Computed values

## gaseous Ru(CO)(PH3), name: carbonyl(phosphine)ruthenium
ωB97M-V//ωB97X-D3(BJ) results
remark: a ground state's spin is unsure
Ru 4d character of the orbital vacated on vertical ionization: 100 %
r_rms of the orbital vacated on vertical ionisation: 1.1 Å

## BHOC(CF3)(CHC(CF3)(O)) on Rh(111)
rev-vdW-DF2 results
remark: this method missed its lab check
formation energy referenced to gas-phase BH3, H2O, CH4, HF and H2: 5.65 eV

## w-ZnO containing uncompensated V_O at 2.08% of the O sites, supercell of Zn48O47, σij = 0 for all components
r2SCAN+rVV10 results
effective coordination number of Zn: 3.9
average length of bonds to Zn: 1.967 Å
effective coordination number of O: 4.0
average length of bonds to O: 1.967 Å

## oxygen-vacancy–fluorine complex near the interface of an amorphous Al2O3 film on amorphous InGaZnO4, d_int = 2.4 Å (in a-InGaZnO4, from interface #1)
HISS results
remark: one site in one model; shallow levels aren't counted
stable defect charge from VBM to CBM of amorphous InGaZnO4: 1 e

## process SiBr3(g) + e⁻ → SiBr2(g) + Br⁺(g) + 2e⁻
PBE0-D3(BJ)//ωB97X-D3(BJ) results
remark: not checked against measurements
thermochemical threshold Eth(0 K): 14.11 eV

## the gas-phase oxidative addition Pt(CH3)2 + SiH2Cl2 → Pt(SiH2Cl)(CH3)2Cl
PBE0-D3(BJ)//ωB97X-D3(BJ) results
remark: the same calculation in ωB97M-V missed its lab check on transition metals' reaction enthalpies
ΔHr(T = 298 K): -88.3 kJ mol⁻¹

## an isolated pair of neutral Sn and Bi atoms, lowest electronic state found, head-on collision, by centre-of-mass energy
scalar-relativistic Hartree-Fock results
remark: not checked against measurements; lacks spin-orbit coupling, which matters here
closest-approach distance at 1 eV: 2.331 Å
closest-approach distance at 3 eV: 2.140 Å
closest-approach distance at 10 eV: 1.871 Å
closest-approach distance at 30 eV: 1.602 Å
closest-approach distance at 100 eV: 1.304 Å

## aqueous conversion of [Cu(SO4)2(H2O)4]²⁻ (octahedral, doublet, ligand bound by 2 sulfuryl O) to [Cu(SO4)2(H2O)2]²⁻ (square pyramidal, doublet, ligand bound by 3 sulfuryl O), balanced by liquid water; ligand, in any protonation state: sulfate
LC-ωPBE-D3(BJ)/SMD//B3LYP-D4 with no outer waters results
remark: not checked against measurements
standard free energy change ΔG° at 25 °C: -16.0 kJ mol⁻¹

## 4H-CSi, interstitial Be (Be_i) diffusion, path: the lowest for long-range travel within one plane, charge +2
r2SCAN meta-GGA results
remark: not checked against measurements
lowest principal value of the elastic dipole difference, saddle point minus orientation-averaged ground state (positive = expansive): -0.3 eV
intermediate principal value of the saddle-point elastic dipole tensor relative to the orientation-averaged ground state (positive = expansive): 2.5 eV
highest principal value of the activation elastic dipole tensor (saddle point minus orientation-averaged ground state, positive for expansion): 8.9 eV

## aqueous half-reaction [Cu(CH2N5)2(H2O)3] + e⁻ ⇌ [Cu(CH2N5)2]⁻ + 3 H2O, ligand, in any protonation state: 5-aminotetrazolate
LC-ωPBE-D3(BJ)/SMD//B3LYP-D4 with no outer waters and a literature proton hydration energy results
remark: the same calculation in ωB97M-V/SMD missed its lab check; the method's mean absolute error on like measurements is 0.44 V
standard reduction potential vs. SHE: 0.90 V

## a Si dangling bond (backed by two Si and one O) near the interface of HfO2/nitrided SiO2 on Si(001), 0.4 Å into the Si from interface 4, the lower (001) face of Si against SiO2, total charge 0, reaction: Si• + H2 → Si-H + H
r2SCAN meta-GGA results
remark: one path at one site in one model; the released atom ends up bonded, not free; more than one step, with one saddle converged; only H's modes are counted; the same calculation in HSE06 missed its lab check
ZPE(TS) − ZPE(initial state), H isotope: -0.106 eV
ZPE(TS) − ZPE(initial state), D isotope: -0.075 eV
zero-point shift of the backward barrier, protium: -0.208 eV
ΔZPE‡_rev (D): -0.147 eV
ΔE_ZPE (reaction, H): 0.102 eV
difference in zero-point energy between products and reactants, with deuterium: 0.072 eV

## borophosphosilicate glass with three B and two P to 14 Si (modelled as Si28B6P4O75), one Cl2 molecule, at one cell's bottleneck, in a ring of 7 Si, 3 B, 1 P and 11 O atoms, centred 1.73 Å from the nearest atom of the undisturbed glass, closest contact Cl to B 2.62 Å
transition-state theory on r2SCAN+rVV10 results
remark: not checked against measurements; the glass is a bond-switching model; bonds of the glass change; uncertain by an order of magnitude or more; a real film may be far more permeable
decimal logarithm of the permeability P (mol m⁻¹ s⁻¹ Pa⁻¹) of that simulation cell in the dilute-gas limit at 200 °C: -33.2
decimal logarithm of the permeability P (mol m⁻¹ s⁻¹ Pa⁻¹) of that simulation cell in the dilute-gas limit at 400 °C: -28.0
decimal logarithm of the permeability P (mol m⁻¹ s⁻¹ Pa⁻¹) of that simulation cell in the dilute-gas limit at 900 °C: -22.6

## N/Al(111) with 7.3 N atoms nm⁻² adsorbed on the originally clean surface, surface area of 0.83 nm² per cell
RPBE//r2SCAN+rVV10 results
remark: a rebuilt layer, which a real surface needn't reach; r2SCAN+rVV10 missed its lab check on level shifts
work function Φ: 3.94 eV
work function change relative to the unmodified surface: -0.08 eV

## m-O2Zr, C in an interstitial position (C_i), at the global minimum of its migration energy profile
DFT (PBEsol) results
remark: not checked against measurements
charge-state -2 relaxation volume, Fermi level pinned to the valence band edge: 15.2 Å3
relaxation volume in charge state -2 with the Fermi level at the conduction band minimum: 13.3 Å3

## isolated Mo adatom on one Rh layer pseudomorphic with Ir(111)
r2SCAN+rVV10 results
remark: the program warned about an electronic state; the added element's arrangement is assumed
shortest distance to an Rh atom at the transition state of the lowest-barrier hop: 2.22 Å
Δz from the clean surface's topmost atom, at the saddle point of the hop with the lowest activation energy: 1.66 Å
Bader charge in the transition state (TS) of the easiest hop: 0.71 e
abs(μ_spin) on the adatom (Hirshfeld, easiest-hop saddle): 0.00 μB

## HfPV (Pnma), r²SCAN geometry, b < a < c setting
HSE06 hybrid DFT results
ρ₀λ product along a (constant mean free path approximation): 24.2 ×10⁻¹⁶ Ω m²
ρ₀λ product along b (constant mean free path approximation): 31.3 ×10⁻¹⁶ Ω m²
ρλ along the c axis at constant λ: 23.5 ×10⁻¹⁶ Ω m²
resistivity-mean free path product ρλ in the constant-λ approximation (from the orientationally averaged conductivity): 25.9 ×10⁻¹⁶ Ω m²

## monoclinic HfO2 (P21/c), P-on-O substitution (P_O), O site type: 3 × Hf at mean 2.08 Å, spin polarization 1 μB at q = +6 and 0 μB at q = +5, metastable minimum used for q = +5
HISS results
remark: it has rearranged away from the named sites; one charge is never the lowest (negative U); an unsure charge correction; one vibration describes it poorly; such barriers missed their lab check, and real ones can be far lower
Marcus barrier for conduction-band electron capture by the +6 charge state: 0.53 eV

## a-In–Ga–Zn–O with cation ratio In:Ga:Zn = 2:1:2, O atom (bonded to 2 In, 1 Ga and 1 Zn; 3.53 Å from the defect) at an O vacancy (charge 0; the missing O was bonded to 1 In, 1 Ga and 1 Zn; nearest metals Zn at 1.7 Å, In at 1.8 Å, Ga at 2.4 Å, Zn at 2.9 Å and In at 3.2 Å)
LAK on r2SCAN geometries results
remark: such values missed their lab check; a learned potential made the glass
nuclear quadrupole coupling constant C_Q of ¹⁷O: -0.82 MHz

## gas-phase dissociative ionization e⁻ + AlH3(PMe3) → AlH2(PMe3)⁺ + H + 2 e⁻
B2GP-PLYP-D3(BJ)//ωB97X-D3(BJ) results
remark: not checked against measurements
thermochemical threshold Eth(0 K): 8.71 eV

## a 5-atom Zn cluster on bare α-Al2O3(0001), lowest form found, unreacted with the surface
rev-vdW-DF2 results
remark: the same calculation in r2SCAN+rVV10 missed its lab check
island binding energy per atom with respect to well-separated adatoms (> 0 if bound): 0.25 eV
energy required to detach a single atom from the cluster onto the bare surface as an isolated adatom: 0.52 eV
ΔE per atom relative to bulk metal: 0.54 eV
average energy per atom needed to remove all atoms of the cluster from the surface to vacuum as free atoms: 0.56 eV
binding energy relative to separate adsorbed clusters of 3 and 2 atoms (positive if bound): 0.87 eV

## the gas-phase silylation Ru(MeCp)2 + SiH4 → Ru(MeCp)(SiH3) + MeCpH, MeCpH: 1-methylcyclopentadiene
ωB97M-V//ωB97X-D3(BJ) results
remark: not checked against measurements
singlet TS enthalpy at 298 K with respect to the isolated reactants (step 2 of 2): 153.4 kJ mol⁻¹

## amorphous Ga-Zn oxide (Ga:Zn = 5:1), O vacancy holding one H (charge 0; as H on metal; the missing O was bonded to 3 Ga; nearest metals Ga at 1.7 Å, Ga at 1.8 Å, Ga at 2.4 Å, Ga at 3.4 Å and Ga at 3.7 Å)
r2SCAN meta-GGA results
remark: not checked against measurements; a learned potential made the glass; this form is never the stable one in HSE06
standard deviation σ of the entire In, Ga and H hyperfine pattern in ESR: 49.7 mT
root-mean-square width of the entire electron spin resonance spectrum arising from indium, gallium and hydrogen hyperfine interactions (neglecting the nucleus that broadens it most): 22.7 mT
participation ratio (PR) of the spin density as a fraction of a roughly 170-atom cell: 0.044

## SiH3Cl adsorbate on CoSi2(111), Si-terminated
detailed balance with unit sticking on rev-vdW-DF2 results
remark: this method missed its lab check on binding energies
log10 k_des (s⁻¹) at 200 °C: 12.4
log10 k_des (s⁻¹) at 300 °C: 12.7
log10 k_des (s⁻¹) at 400 °C: 12.9

## Al(iPr-amd)(CH3)2/NiAl(110) (Al/Ni termination), iPr-amd: N,N'-diisopropylacetamidinate
rev-vdW-DF2 results
longest Al–C bond in the adsorbed species: 2.37 Å
longest C-C bond length in the adsorbate: 1.53 Å
d(Al–N) in the adsorbate: 1.95 Å
longest C–N bond in the adsorbed species: 1.46 Å